First-principles data

At the r2SCAN+rVV10 level, silver aluminum selenide (space group #115) shows a formation energy of -0.7 eV per atom.
At the r2SCAN meta-GGA level, ordered BeTe0.5S0.5 (space group #122) shows a formation energy of -0.8 eV per atom.
At the r2SCAN+U level, MnP4O11 (space group #14) shows a formation energy of -2.4 eV per atom.
At the r2SCAN+U+rVV10 level, MnCl2·2H2O (space group #12) shows a formation energy of -1.3 eV per atom. In experiments on it, the formation enthalpy is -261 kcal/mol for MnCl2(H2O)2 (298 K).